Calculations on orthorhombic Pd5Sn (Cmmm, orthorhombic) with LAK yield a V/N of 16.9 Å3/atom.